r2SCAN meta-GGA run on CaNi2Rh3 (P6/mmm), neutral Ca vacancy finished: change in net magnetic moment per vacancy = 1.4 μ_B